bare amorphous InGaZnO4, surface Zn atom (bonded to 3 O, and to Cl of the adsorbate; 2.7 Å below the adsorbate-free surface's top heavy atom) beside intact adsorbed BCl3, coverage 0.86 per nm² by HSE06 ΔSCF on r2SCAN+rVV10 geometries (remark: its lab check passed, but had no case like this; one small patch, and a learned potential made the glass; partly dissociated, with a bond stretched by over 18%; its calibration, in a metal, may not carry over; at best metastable, as a reacted form is lower) => Zn 2p3/2 core-level binding energy (CLBE, from the surface's pre-adsorption vacuum level, aligned to one measured peak) 1027.52 eV
(0001)-oriented wurtzite-phase ZnO, surface-hydroxylated to 5.6 bridging OH groups/nm², surface Zn atom (bonded to 3 O, and to Cl of the adsorbate; 1.3 Å below the adsorbate-free surface's top heavy atom) beside reacted AlMe2Cl (split into C2H6Al (on O) and Cl (on Zn)), adsorption density 0.92 nm⁻² by PBEsol ΔSCF on r2SCAN+rVV10 geometries (remark: its lab check passed, but had no case like this; the slab has an unscreened polarization field; the slab's own field lowers the top's lines by roughly 0.2 eV against the substrate's; its calibration, in a metal, may not carry over; other products may be lower) => Zn 2p3/2 core-level binding energy (CLBE, from the surface's pre-adsorption vacuum level, aligned to one measured peak) 1024.46 eV